When a surface Hf atom (bonded to 6 O, and to Cl of the adsorbate; 1.5 Å below the adsorbate-free surface's top heavy atom; one of 2 alike) beside reacted SiCl2 (split into ClSi (on Hf and O) and Cl (on Hf)) on hydroxylated monoclinic HfO2 (-111) facet with 2.3 terminal OH and 2.3 μ-OH groups per nm² (surface concentration Γ = 0.76 nm⁻²) is calculated with PBEsol ΔSCF on r2SCAN+rVV10 geometries (remark: its lab check passed, but had no case like this; its calibration, in a metal, may not carry over; other products may be lower; less sure for a transition metal in a compound), the Hf 4f7/2 BE (vs. E_vac of the adsorbate-free surface, one-point calibration to experiment) is 21.06 eV.